{"formula": "Mg2VRh3", "sg": "P4/mmm", "xc": "r2SCAN", "magnitude of the V quadrupole coupling constant [MHz]": 2.35, "frequency of the uppermost V NQR line [MHz]": 0.504}
{"formula": "SnPt3", "sg": "P63/mmc", "xc": "r2SCAN", "real part of the dielectric function at 633 nm": 5.8, "absorptive part ε_2 of the complex permittivity for 633 nm light": 20}
{"formula": "ordered Rb0.5Na0.5N2", "sg": "I41/amd", "xc": "r2SCAN", "Bader volume averaged over Rb sites [Å^3]": 25.6, "Bader volume averaged over Na sites [Å^3]": 8.7, "Bader volume averaged over N sites [Å^3]": 17.5}
{"formula": "PuPaP2", "sg": "R-3m", "xc": "r2SCAN", "n(P 3p) per atom summed over filled states": 3.4, "occupied P 3p band center relative to the Fermi level [eV]": -3.01}